amorphous oxide with a metal composition of In:Ga:Zn = 2:1:2, In atom (with a share of the trapped electrons; neighbours O at 2.10, 2.23, 2.36 and 2.37 Å; nearest metal Zn at 2.81 Å; 5.36 Å from the defect) at interstitial H (charge -1; as a hydroxyl; nearest metals Ga at 2.5 Å, Ga at 2.6 Å, Zn at 2.7 Å, Zn at 2.7 Å and Zn at 3.0 Å); DFT-r2SCAN (remark: a learned potential made the glass; it may ionize in a larger cell; metals trap two of the electrons, and in HSE06 such forms are almost never as stable as charge +1; includes a lasting rearrangement of the glass); change in atomic-sphere s occupancy Δns (same atom, with the defect minus without) 0.18